[r2SCAN] indium phosphide InP, indium vacancy (V(In)) (remark: v_In(0) can rearrange into a lower defect; the host may rearrange around v_In(0); v_In can rearrange into a lower defect): transition level above valence band (0/-1) = 0.32 eV
[r²SCAN with HSE06 band edges] BaV2TeO8 (space group P21/c), O vacancy, site 4e at 0.37 0.54 0.95 (remark: further charges may be stable): unpaired electrons (charge +2) = 0.00, unpaired electrons (charge +1) = 1
[r2SCAN] zinc blende Ge0.5Si0.5 (space group F-43m, no. 216), (100) slab, top layer Ge, then Si, from the bulk band edges: ionization potential = 4.87 eV
[HSE06] HfSiO4 (space group I4_1/amd, no. 141), yttrium dopant on a hafnium site complexed with interstitial hydrogen (Y(Hf)–H(i)): net spin moment (charge +1) = 1 μB, net spin moment (charge 0) = 0 μB, net spin moment (charge -2) = 0 μB
[r2SCAN] CuGeAsSe (space group R3m, no. 160), (01-12) slab, top layer AsSe, then CuGe: work function = 5.80 eV
[r²SCAN+rVV10] barium chromium uranium sulfide Ba4Cr2US9 (space group P321, no. 150), (11-20) slab, top layer 2 Ba, then 2 Ba and 2 S, from the bulk band edges: ionization potential = 3.21 eV
[r²SCAN+rVV10] Ag2CuVTe4 (space group P-42m), (100) surface, ending in half a plane of Ag over 2 Te, from the bulk band edges: ionization potential = 4.21 eV
[r2SCAN] Ba(N3)Cl (space group P2_1/m, no. 11), (001) slab, top layer N, then 2 N, from the bulk band edges: electron affinity = 1.75 eV
[HSE06] wurtzite GaN (space group P63mc), In on Ga's site next to a vacancy of Ga (remark: In_Ga–v_Ga can rearrange into a lower defect; another spin is within 0.1 eV): net spin moment (charge 0) = 3 μB
[HSE06] W(S1−xTex)2 (x = 0.0605) (space group R3m, no. 160), random alloy: calculated band gap = 1.61 eV
[r2SCAN] NaPTeO5 (space group P-1, no. 2), (10-1) slab, top layer Na, then O: tensile surface stress averaged over directions = 0.0 N/m
[HSE06] cadmium telluride CdTe, arsenic dopant on a tellurium site complexed with interstitial hydrogen (As(Te)–H(i)) (remark: the host may rearrange around As_Te(+1)): binding energy (positive if they attract) (Fermi level at the valence band's top) = 0.76 eV